Relaxed structures from a DFT study of S on P's site next to a vacancy of Ga in GaP (F-43m)

They can include metastable forms, forms that only their symmetry keeps from distorting, and reference structures, such as a clean host or a free molecule. Many lattices were held, and may come from another functional. Learned potentials proposed many of the starting structures, and made any amorphous part.

A supercell with the defect (107 Ga, 107 P and 1 S atoms, net moment 2 μB), relaxed in HSE06:
215
Lattice="0 0 16.3558 0 16.3559 0 -16.3559 0 0" pbc="T T T"
Ga -13.645 2.708 0.005
Ga -8.186 2.729 0
Ga -10.911 5.45 0.004
Ga -5.455 5.46 0
Ga 0.002 5.454 0.001
Ga -13.632 8.186 0.008
Ga -8.176 8.185 0.004
Ga -2.722 8.183 0.004
Ga -10.912 10.906 0.007
Ga -5.435 10.919 0.005
Ga -8.18 13.629 0.001
Ga -10.909 16.352 0.004
Ga -16.346 10.949 0.065
Ga -13.674 13.621 0.064
P -4.103 1.377 1.342
P -15.014 1.334 1.37
P -9.544 1.36 1.363
P -12.277 4.078 1.363
P -6.819 4.093 1.36
P -1.364 4.091 1.361
P -14.992 6.814 1.365
P -9.543 6.817 1.364
P -4.086 6.818 1.364
P -12.27 9.545 1.372
P -1.357 9.539 1.368
P -6.803 9.55 1.363
P -9.539 12.266 1.365
P -4.061 12.288 1.37
P -12.265 14.988 1.368
P -6.816 14.994 1.361
S -1.372 15.004 1.355
P -15.032 12.308 1.474
Ga -2.744 0.015 2.69
Ga -10.919 2.709 2.726
Ga -5.458 2.731 2.725
Ga -0.003 2.723 2.722
Ga -13.631 5.448 2.727
Ga -8.18 5.454 2.727
Ga -2.724 5.454 2.727
Ga -16.347 8.18 2.734
Ga -10.905 8.179 2.731
Ga -5.436 8.193 2.726
Ga -13.641 10.915 2.74
Ga -8.174 10.905 2.727
Ga -2.663 10.948 2.735
Ga -10.906 13.622 2.733
Ga -5.448 13.633 2.722
Ga -13.674 16.291 2.736
Ga -8.18 16.354 2.726
P -15.036 14.884 4.048
P -12.292 1.335 4.082
P -1.357 1.336 4.066
P -6.811 1.36 4.086
P -14.994 4.082 4.087
P -9.545 4.079 4.086
P -4.085 4.084 4.086
P -12.263 6.807 4.091
P -6.805 6.819 4.086
P -1.36 6.814 4.09
P -14.98 9.529 4.102
P -9.533 9.537 4.091
P -4.061 9.565 4.082
P -12.255 12.255 4.101
P -6.808 12.269 4.087
P -1.257 12.307 4.052
P -9.54 14.99 4.09
P -4.063 14.985 4.069
Ga -13.634 2.711 5.447
Ga -8.178 2.721 5.45
Ga -2.721 2.709 5.437
Ga -5.446 5.451 5.45
Ga -2.718 8.186 5.449
Ga -16.343 10.916 5.441
Ga -5.437 10.908 5.447
Ga -13.643 13.618 5.439
Ga -2.663 13.622 5.411
Ga -16.348 16.293 5.407
Ga -10.912 16.348 5.449
Ga -5.436 16.351 5.438
Ga -16.354 5.448 5.45
Ga -10.902 5.444 5.453
Ga -13.623 8.169 5.458
Ga -8.17 8.176 5.453
Ga -10.896 10.897 5.458
Ga -8.174 13.628 5.45
P -15 1.335 6.79
P -9.544 1.358 6.81
P -4.085 1.359 6.81
P -12.27 4.079 6.811
P -6.814 4.088 6.811
P -1.362 4.078 6.805
P -14.99 6.807 6.818
P -9.538 6.811 6.814
P -4.084 6.818 6.81
P -12.26 9.534 6.821
P -6.805 9.544 6.811
P -1.354 9.545 6.811
P -14.981 12.256 6.828
P -9.534 12.265 6.818
P -4.062 12.274 6.791
P -12.272 14.984 6.81
P -6.804 14.992 6.805
P -1.357 14.989 6.817
Ga -10.905 2.721 8.177
Ga -5.45 2.725 8.172
Ga 0.001 2.709 8.163
Ga -13.629 5.444 8.179
Ga -8.176 5.45 8.177
Ga -2.722 5.45 8.171
Ga -16.35 8.179 8.176
Ga -10.899 8.173 8.182
Ga -5.447 8.179 8.177
Ga -13.623 10.897 8.186
Ga -8.171 10.903 8.179
Ga -2.718 10.906 8.17
Ga -16.349 13.623 8.177
Ga -10.906 13.624 8.175
Ga -5.436 13.63 8.163
Ga -13.632 16.348 8.169
Ga -8.176 16.352 8.171
Ga -2.722 16.352 8.173
P -12.272 1.358 9.538
P -6.817 1.363 9.535
P -1.362 1.36 9.538
P -14.996 4.079 9.536
P -9.543 4.088 9.539
P -4.089 4.091 9.534
P -12.268 6.811 9.544
P -6.814 6.817 9.539
P -1.362 6.817 9.538
P -14.991 9.537 9.548
P -9.538 9.542 9.544
P -4.084 9.545 9.538
P -12.264 12.265 9.548
P -6.805 12.27 9.536
P -1.361 12.266 9.542
P -14.991 14.991 9.542
P -9.543 14.992 9.538
P -4.087 14.992 9.538
Ga -5.455 0 10.896
Ga -13.632 2.721 10.904
Ga -8.181 2.725 10.901
Ga -2.725 2.729 10.896
Ga -10.905 5.45 10.906
Ga -5.451 5.454 10.901
Ga 0.001 5.454 10.902
Ga -13.629 8.176 10.911
Ga -8.176 8.179 10.905
Ga -2.722 8.185 10.905
Ga -10.903 10.903 10.911
Ga -5.447 10.906 10.904
Ga 0.002 10.905 10.907
Ga -13.631 13.628 10.908
Ga -8.18 13.629 10.901
Ga -2.725 13.629 10.902
Ga -10.911 16.352 10.905
Ga 0.001 16.354 10.902
P -14.996 1.359 12.271
P -9.547 1.363 12.264
P -4.096 1.37 12.255
P -12.271 4.088 12.268
P -6.819 4.093 12.263
P -1.365 4.093 12.263
P -14.996 6.819 12.277
P -9.543 6.817 12.268
P -4.089 6.821 12.264
P -12.27 9.544 12.276
P -6.814 9.545 12.268
P -1.363 9.55 12.278
P -14.994 12.268 12.273
P -9.546 12.27 12.276
P -4.085 12.27 12.271
P -12.276 14.993 12.278
P -6.819 14.995 12.263
P -1.365 14.994 12.266
Ga -8.185 -0.001 13.626
Ga -2.735 0.007 13.613
Ga -10.911 2.724 13.631
Ga -5.457 2.731 13.625
Ga -0.001 2.731 13.624
Ga -13.632 5.451 13.635
Ga -8.18 5.455 13.631
Ga -2.725 5.459 13.627
Ga -10.905 8.179 13.635
Ga -5.45 8.184 13.631
Ga 0.001 8.193 13.647
Ga -13.634 10.908 13.645
Ga -8.178 10.906 13.634
Ga -2.721 10.919 13.647
Ga -10.919 13.629 13.646
Ga -5.457 13.631 13.624
Ga -0.004 13.632 13.632
Ga -13.645 16.349 13.647
P -12.272 1.358 14.997
P -6.826 1.37 14.986
P -1.384 1.376 14.979
P -14.996 4.084 14.996
P -9.547 4.091 14.992
P -4.096 4.1 14.986
P -12.272 6.818 14.998
P -6.817 6.821 14.992
P -1.362 6.818 14.995
P -9.544 9.545 14.997
P -4.085 9.546 14.997
P -15 9.566 15.021
P -12.292 12.274 15.021
P -6.811 12.27 14.996
P -1.356 12.289 15.021
P -15.016 14.985 15.02
P -9.544 14.992 14.995
P -4.102 15.012 14.98
Ga -5.468 0.007 16.347
Ga -0.038 0.015 16.341
Ga -2.733 2.743 16.348
Ga -2.739 13.67 16.343

A supercell with the defect (107 Ga, 107 P and 1 S atoms), relaxed in HSE06:
215
Lattice="0 0 16.3558 0 16.3559 0 -16.3559 0 0" pbc="T T T"
Ga -10.902 0 0
Ga -13.642 2.716 0
Ga -8.183 2.728 0.001
Ga -10.909 5.45 0.004
Ga -5.456 5.458 0.003
Ga -0.002 5.454 0.002
Ga -13.635 8.178 0.008
Ga -8.174 8.186 0.006
Ga -2.725 8.184 0.013
Ga -10.91 10.905 0.01
Ga -5.427 10.921 0.016
Ga -0.023 10.902 0.027
Ga -13.649 13.644 0.023
Ga -8.178 13.628 0.004
P -4.097 1.369 1.347
S -1.359 15.007 1.349
P -15.018 1.348 1.362
P -9.541 1.36 1.365
P -12.275 4.08 1.364
P -6.816 4.089 1.363
P -1.366 4.09 1.364
P -14.994 6.811 1.367
P -9.54 6.815 1.365
P -4.09 6.816 1.367
P -12.269 9.537 1.37
P -1.373 9.542 1.384
P -6.803 9.55 1.366
P -14.959 12.218 1.361
P -9.541 12.265 1.368
P -4.052 12.279 1.387
P -12.262 14.99 1.364
P -6.815 14.991 1.365
Ga -2.74 0.001 2.697
Ga -10.909 2.719 2.724
Ga -5.455 2.726 2.727
Ga -0.004 2.727 2.728
Ga -13.631 5.45 2.728
Ga -8.174 5.454 2.728
Ga -2.726 5.456 2.73
Ga -16.35 8.182 2.731
Ga -10.902 8.173 2.734
Ga -5.431 8.198 2.733
Ga -8.172 10.905 2.731
Ga -10.905 13.622 2.734
Ga -5.442 13.631 2.725
Ga -13.648 16.334 2.709
Ga -8.178 16.352 2.728
Ga -13.635 10.883 2.765
Ga -2.627 10.985 2.796
P -1.155 12.405 3.951
P -12.281 1.349 4.087
P -1.362 1.342 4.069
P -6.808 1.354 4.088
P -14.996 4.086 4.09
P -9.541 4.082 4.09
P -4.088 4.085 4.087
P -12.267 6.809 4.093
P -6.805 6.821 4.087
P -1.364 6.817 4.091
P -15.002 9.533 4.115
P -9.535 9.537 4.092
P -4.059 9.569 4.082
P -12.259 12.254 4.101
P -6.806 12.266 4.09
P -14.954 15 4.143
P -9.541 14.988 4.091
P -4.052 14.969 4.077
Ga -2.728 2.712 5.441
Ga -0.055 10.953 5.403
Ga -2.627 13.559 5.372
Ga -5.428 16.34 5.435
Ga -13.637 2.719 5.451
Ga -8.175 2.717 5.45
Ga -10.903 5.446 5.454
Ga -5.45 5.451 5.452
Ga -0.004 5.452 5.453
Ga -13.633 8.172 5.459
Ga -8.171 8.175 5.455
Ga -2.725 8.19 5.454
Ga -10.896 10.894 5.462
Ga -5.435 10.903 5.453
Ga -13.633 13.589 5.474
Ga -8.172 13.625 5.451
Ga -10.91 16.346 5.45
Ga -0.024 16.33 5.456
P -14.998 1.352 6.809
P -9.544 1.356 6.811
P -4.087 1.355 6.811
P -12.27 4.082 6.814
P -6.816 4.086 6.813
P -1.366 4.079 6.808
P -14.995 6.808 6.821
P -9.54 6.811 6.816
P -4.088 6.816 6.812
P -12.266 9.534 6.822
P -6.809 9.542 6.814
P -1.357 9.548 6.808
P -15.002 12.241 6.824
P -9.535 12.264 6.819
P -4.059 12.274 6.787
P -12.268 14.986 6.819
P -6.803 14.99 6.806
P -1.374 14.972 6.814
Ga -10.905 2.72 8.177
Ga -5.451 2.722 8.172
Ga -0.006 2.72 8.176
Ga -13.632 5.447 8.18
Ga -8.177 5.449 8.178
Ga -2.726 5.451 8.173
Ga -10.902 8.174 8.182
Ga -5.45 8.177 8.178
Ga -0.003 8.184 8.171
Ga -13.633 10.897 8.184
Ga -8.171 10.901 8.181
Ga -2.725 10.902 8.166
Ga -16.35 13.625 8.173
Ga -10.902 13.622 8.183
Ga -5.431 13.623 8.158
Ga -13.635 16.348 8.178
Ga -8.174 16.349 8.17
Ga -2.725 16.343 8.172
P -12.27 1.358 9.54
P -6.818 1.361 9.536
P -1.367 1.357 9.538
P -14.996 4.083 9.541
P -9.544 4.087 9.54
P -4.091 4.089 9.536
P -12.268 6.811 9.544
P -6.816 6.815 9.541
P -1.364 6.817 9.538
P -14.994 9.535 9.548
P -9.54 9.54 9.544
P -4.088 9.544 9.54
P -12.267 12.262 9.546
P -6.805 12.268 9.535
P -1.364 12.264 9.539
P -14.995 14.989 9.544
P -9.54 14.991 9.541
P -4.09 14.989 9.54
Ga -13.632 2.722 10.905
Ga -8.18 2.724 10.902
Ga -2.728 2.727 10.898
Ga -10.905 5.45 10.906
Ga -5.452 5.453 10.903
Ga -0.004 5.455 10.901
Ga -13.632 8.175 10.909
Ga -8.177 8.178 10.907
Ga -2.726 8.183 10.905
Ga -10.903 10.902 10.91
Ga -5.45 10.904 10.905
Ga -0.004 10.903 10.904
Ga -13.631 13.627 10.906
Ga -8.174 13.627 10.901
Ga -2.726 13.626 10.9
Ga -10.909 16.352 10.905
Ga -5.456 16.353 10.898
Ga -0.002 16.354 10.902
P -14.998 1.361 12.269
P -9.546 1.362 12.266
P -4.098 1.367 12.258
P -12.27 4.088 12.268
P -6.819 4.091 12.265
P -1.368 4.093 12.264
P -14.996 6.814 12.272
P -9.544 6.816 12.269
P -4.091 6.819 12.267
P -12.269 9.541 12.274
P -6.816 9.543 12.27
P -1.366 9.548 12.276
P -14.996 12.266 12.27
P -9.541 12.266 12.274
P -4.088 12.268 12.27
P -12.275 14.992 12.276
P -6.816 14.993 12.267
P -1.367 14.992 12.266
Ga -13.642 -0.001 13.639
Ga -8.183 -0.001 13.627
Ga -2.736 0.004 13.615
Ga -10.908 2.725 13.631
Ga -5.457 2.729 13.627
Ga -0.002 2.733 13.623
Ga -13.632 5.451 13.633
Ga -8.18 5.454 13.632
Ga -2.728 5.458 13.629
Ga -10.905 8.179 13.635
Ga -5.451 8.183 13.634
Ga -0.005 8.18 13.636
Ga -13.636 10.905 13.637
Ga -8.175 10.905 13.638
Ga -2.728 10.915 13.644
Ga -10.909 13.631 13.636
Ga -5.455 13.629 13.63
Ga -0.004 13.628 13.628
P -12.271 1.359 14.996
P -6.824 1.367 14.988
P -1.385 1.379 14.977
P -14.998 4.087 14.994
P -9.546 4.09 14.994
P -4.097 4.098 14.989
P -12.27 6.816 14.997
P -6.818 6.82 14.994
P -1.367 6.817 14.998
P -14.998 9.547 15.004
P -9.544 9.545 15
P -4.087 9.545 15.001
P -12.28 12.268 15.006
P -6.808 12.267 15.002
P -1.362 12.286 15.014
P -15.018 14.993 15.008
P -9.541 14.991 14.995
P -4.097 15.008 14.987
Ga -0.041 0.019 16.336
Ga -5.467 0.004 16.352
Ga -2.736 2.74 16.351
Ga -2.741 13.659 16.354
